compound  symmetry  method  electron mean free path at 300 K [nm]
Ga$_2$Yb  P6$_3$/mmc  phonons alone in PBEsol, at 300 K  20.7